Calculated properties

r2SCAN meta-GGA gives the (110) surface of RbK2P (Fm-3m) (11.2 Å film) an IP of 2.39 eV.
SevenNet-l3i5 (machine-learned potential) gives ScZnIn (P-62m) an elastic stiffness coefficient c<sub>44</sub> of 27.69 GPa, a Hill-averaged Poisson ratio of 0.388, an isotropic aggregate V<sub>P</sub> of 3.738 km/s, a S-wave velocity of the polycrystalline material of 1.597 km/s and a Debye temperature derived from elastic moduli of 197.7 K.